Calculated properties

## Pd4YLaBa2 [No. 6]
r²SCAN results
Wulff shape elongation: 1.24
Wulff shape flatness: 1.15
Wulff area fraction of the main facet family: 29 %
weighted surface energy γ̄ (Wulff shape): 0.63 J/m2
nanoparticle formation energy (size 5 nm): -0.580 eV/atom
Wulff crystal sphericity: 0.89

## Sr3Au2 [R-3]
r2SCAN+rVV10 results
Wulff shape elongation: 1.08
Wulff shape flatness: 1
Wulff area fraction of the main facet family: 33 %
weighted surface energy γ̄ (Wulff shape): 0.62 J/m2
nanoparticle formation energy (size 5 nm): -0.501 eV/atom
Wulff crystal sphericity: 0.96

## Cs2Ga2O(BO3)2 [P-31c]
r²SCAN results
Wulff shape elongation: 1
Wulff shape flatness: 2.6
Wulff area fraction of the main facet family: 58 %
weighted surface energy γ̄ (Wulff shape): 0.56 J/m2
nanoparticle formation energy (size 5 nm): -2.203 eV/atom
Wulff crystal sphericity: 0.75

## InFeCu2Se4 [No. 121]
r2SCAN+rVV10 results
Wulff shape elongation: 1
Wulff shape flatness: 1.28
weighted surface energy γ̄ (Wulff shape): 0.58 J/m2
nanoparticle formation energy (size 5 nm): -0.311 eV/atom